Computed values

## transition state for cleaving the Ga-O bond of the GaCl2(H2O)-OGa(OH)2(H2O) cluster model of Ga2O3 with water in aqueous solution, 3 further explicit waters, in pure water, hydrolysis; at this point: Ga-O breaks
B3LYP-D4/C-PCM results
Ga-O distance (bond to the leaving group): 2.633 Å
magnitude of the imaginary frequency: 71 cm-1

## intermediate that forms when the F⁻ ion cleaves the Ga–O bond of an aqueous GaCl2(H2O)-OGa(OH)2(H2O) cluster representing Ga2O3, 3 further explicit waters, etchant at 1 mol/L, a path on which the metal first binds the new group; at this point: with the bond whole and a new group other than water on the metal
B3LYP-D4/C-PCM results
Ga-O distance (bond to the leaving group): 1.871 Å
Ga-F distance (new bond): 1.830 Å
angle between the new bond and the bond to the leaving group: 107 degrees